Calculated properties

Q: What does optB86b-vdW give for TlF (P213)?
A: The theoretical minimum direct band gap is 2.83 eV.

Task: estimate the DFT-PBE result for monoclinic Cr2CoO7 (C2, No. 5).
Answer: volume 14 Å³/atom

Task: estimate the spin-polarised G0W0 from HSE06 result for tetragonal Mn2La2O3S2 (I4/mmm, No. 139) (start: HSE06).
Answer: HSE06+G0W0 offset of the lowest empty d level above the conduction band minimum 0.00 eV

Task: estimate the HSEsol result for tetragonal HgRb2F4 (I4/mmm, No. 139).
Answer: theoretical band gap E_g 3.5 eV

Q: What does r²SCAN+U give for BiFeO3 (P63/mmc)?
A: The formation energy per atom is -1.4 eV/atom.

Q: What does DFT-PBE give for hexagonal Fe6Ge2P (P-62m, No. 189)?
A: The theoretical band gap E_g is 0.0 eV.

Task: estimate the DFT-PBE result for tetragonal ZrHfO4 (I41/a, No. 88).
Answer: formation energy per atom -3.4 eV/atom

Q: What does DFT-r2SCAN give for monoclinic PbNa2O3 (C2/m, No. 12)?
A: The net magnetic moment μ is 0.0 Bohr magnetons per atom.